Calculations on trigonal Bi<sub>2</sub>AlGa in P3m1, no. 156 with GGA-PBE yield a bulk modulus B of 37 GPa.
With r²SCAN, we obtain for triclinic ZnHg<sub>3</sub>CdMgTe<sub>6</sub> in P1, no. 1 ([010] axis strained uniaxially by +1.2%) a lattice parameter along the a axis of 7.496 Å, a lattice parameter b of 8.001 Å, a c of 7.901 Å, a crystallographic density D<sub>x</sub> of 6.376 g cm⁻³, a mean NN distance of 2.753 Å and a shortest Mg–neighbor distance in the first coordination shell of 2.779 Å.